Simulation summary

Formula & Symmetry & Case & Functional & Remark & Result \\
\hline
Hg2PBr & R3m & (11-20) surface, 6.5 Å film & DFT-LDA & - & E$_{surf}$ 0.30 J m-2 \\
GeMgO$_{4}$Sn$_{2}$ & - & nanosheet & HSE & doubtful: it includes the strain energy of another functional's geometry & alloy formation energy referenced to the corresponding MgSn$_{3}$O$_{4}$ and MgGe$_{3}$O$_{4}$ sheets 8.024 meV atom⁻¹ \\
Au$_{3}$NbSSe$_{3}$ & R3m, rhombohedral & - & GGA-PBE & - & harmonic mean of the directional hole effective masses 0.458 m0; Voigt–Reuss–Hill shear modulus 17.28 GPa; polycrystalline Young's modulus (Hill) 43.98 GPa; highest Γ-point phonon frequency of the simulation cell 359.2 cm-1 \\
magnesium zinc oxide (Mg$_{5}$ZnO$_{6}$) & Cmmm, orthorhombic & v$_{O}^{0}$ (site 2 of 4), 24-atom supercell, elemental reference states & GGA-PBEsol & - & formation energy 6.88 eV \\